* Ba2Ag2BiAs (P-6m2), 1 + 1 superlattice: GGA-PBEsol density of states N(E) averaged over approximately E_F ± 0.4 eV 0.108 states/eV per atom, G_Hill 26.68 GPa, E_Hill 66.82 GPa, highest zone-center phonon frequency of the computed cell 156.8 1/cm, Poisson's ratio ν_H in the Hill approximation 0.252, polycrystalline longitudinal sound velocity 3.325 km/s
* Mo2Co3Pt3 (P-4m2): EAM (force field) G_Hill 54.50 GPa, E_Hill 150.4 GPa, C11 244.5 GPa, C12 195.6 GPa, C13 194.5 GPa, C33 226.5 GPa
* ordered In0.5Ga0.5S, 2D form, 180°-twisted bilayer with S in the hollow position: PBE+D3(BJ) (remark: doubtful) conduction band minimum below the vacuum level 4.85 eV
* BaPtAs (P63/mmc): PET-OMAD-S (machine-learned potential) cell volume per atom 25.5 Å³/atom
* ZrTiN (Pmn21): PET-MAD-S 1.6 (machine-learned potential) cell volume per atom 14.2 Å³/atom
* WSeTe, sheet, two layers, parallel, Se over a hollow: RPBE (remark: doubtful) conduction band minimum below the vacuum level 3.01 eV
* ordered In0.5Ga0.5Te, 2D form, double layer, interlayer rotation 180°, Te–Te eclipsed across the interface: PBE+D4 theoretical bandgap energy 1.10 eV
* half-Heusler LuPtBi: r²SCAN (remark: doubtful: it includes the strain energy of another functional's geometry) formation enthalpy -1.14 eV atom⁻¹
* MoSeTe, 2D form, 2L, parallel, top-layer Te over bottom-layer Mo: HSE theoretical minimum vertical band gap 1.215 eV
* NaLiTaNbO6 (R3), 1 + 1 superlattice: DFT-LDA ρ 6.057 g/cm³, mean nearest-neighbour distance 1.961 angstrom, unit cell dimension a 5.272 angstrom, lattice parameter c 13.66 angstrom, Nb–neighbour distance averaged over the 6 closest atoms 1.977 angstrom, Ta–neighbour distance averaged over the 6 closest atoms 1.981 angstrom
* Zr3CN (R32): revPBE density of states N(E) averaged over approximately E_F ± 0.4 eV 0.610 states/eV per atom
* Bi2SeTe2, 2D form, double layer, interlayer rotation 180°, Te–Te eclipsed across the interface: PBE+D3(BJ) (remark: doubtful) conduction band minimum below the vacuum level 4.98 eV
* AlGaCO (R3m), periodic 4/4 multilayer: GGA-PBEsol ρ 4.360 g/cm³, mean nearest-neighbour distance 1.937 angstrom, unit cell dimension a 3.262 angstrom, lattice parameter c 61.88 angstrom, Ga–neighbour distance averaged over the 4 closest atoms 1.999 angstrom, Al–neighbour distance averaged over the 4 closest atoms 1.962 angstrom
* ordered GeS0.5Te0.5 (Cm): GGA-PBE (remark: doubtful) hole effective mass (harmonic mean over directions) 0.069 m0
* TiPdCdZn (Pmm2): GGA-PBEsol cell volume per atom 16.0 Å³/atom
* NbS2, sheet, two layers, parallel, S over S: PBE+D3(BJ) E_vac − E_F 6.10 eV
* ordered NaSbS1.5Se0.5 (Imm2): GGA-PBE theoretical bandgap energy 0.00 eV
* SnO2, sheet, two layers, turned 180°, O over Sn: r2SCAN+D3(BJ) theoretical minimum vertical band gap 3.113 eV
* Y2Fe2CuNi6Pt (P-6m2), 1 + 1 superlattice: MACE-MPA-0 (machine-learned potential) formation enthalpy -0.30 eV atom⁻¹
* ordered SnPbSeTe0.5S0.5 (P4/mmm), periodic 1/1 multilayer: PET-OMat-S (machine-learned potential) formation enthalpy -0.43 eV atom⁻¹
* HfZrCN (P3m1), periodic 1/1 multilayer: PET-MAD-S 1.6 (machine-learned potential) Debye temperature (elastic) 537.7 K
* CoTe2, sheet: PW91 density of states N(E) averaged over approximately E_F ± 0.2 eV 0.613 states/eV per atom
* Ta4Nb2C3N3 (P-62m), periodic 2/2 multilayer: GGA-PBEsol density of states N(E) averaged over approximately E_F ± 0.4 eV 0.481 states/eV per atom
* Sc2In2AlGaN6 (Cm), periodic 1/1 multilayer: GGA-PBEsol (remark: doubtful: it includes the strain energy of another functional's geometry) formation enthalpy -0.93 eV atom⁻¹